r2SCAN meta-GGA run on V2AlC (vanadium aluminum carbide) (space group P63/mmc, no. 194), gallium atom occupying a carbon lattice site (Ga_C) finished: Ga site moment, m(Ga) = 0 μB, relaxation volume = 15.2 Å^3, shortest Ga-V interatomic distance = 2.25 angstrom, shortest Ga-C interatomic distance = 2.91 angstrom